First-principles data

When the C14 TaCo2(10-10) surface in P6_3/mmc (8.3 Å thick film) is calculated with DFT-PBE, the net moment is 0.2 μB/atom. We ran PBE+rVV10L on ordered AlP0.2As0.8 in P1 and found that its theoretical widest gap near the Fermi level is 1.368 eV and its theoretical gap between filled and empty levels is 1.368 eV. When the neutral point defect H_i in NbMo3S8 in P-6m2 (cell size N_atoms = 36) is calculated with DFT (LDA), the density of states within about 0.4 eV of the Fermi level is 0.299 states/eV per atom. When Ti2ZrNbGe2Si6 in C222 is calculated with DFT-PBE (remark: doubtful: it includes the strain energy of another functional's geometry), the energy of formation is -0.5 eV/atom.